DFT results

Within DFT-r2SCAN, Ba2In2Se5 (Pbca) is found to have a free path beyond which half of the heat is carried at 300 K by the Boltzmann equation in r2SCAN of 27.4 nm and a share of the heat-carrying phonons' scattering that is by four-phonon collisions at 300 K by the Boltzmann equation in r2SCAN of 6.5 %.